Simulation summary

NbV3CN3 [P3m1, No. 156] by PET-OMat-S (machine-learned potential) → bulk modulus K 324 GPa
MnInSn [Pmmm, No. 47] by PBEsol+DMFT → maximum PM-phase persistent d-shell moment 2.441 Bohr magnetons, maximum short-time (τ = 0) d-shell moment 2.902 Bohr magnetons
GaSiO3 [P-31m, No. 162] by PBEsol → ε_s 8.1
FrLiHgS2 [I-4m2, No. 119] by r²SCAN → enthalpy of formation -1.04 eV atom⁻¹
ScZn3InO6 [R3m], at 8 GPa by PBEsol → atomic volume 11.8 A^3/atom
RbK2ReO4 [I-4, No. 82], +1.6% biaxial strain in the (001) plane by mTASK → calculated energy gap 3.03 eV
K2Pd3Te4 [Fmmm, No. 69] by HSE06 → enthalpy of formation -0.81 eV atom⁻¹
SrSnN2 [I-42d, No. 122] by mBEEF → conduction-band effective mass 0.28 m₀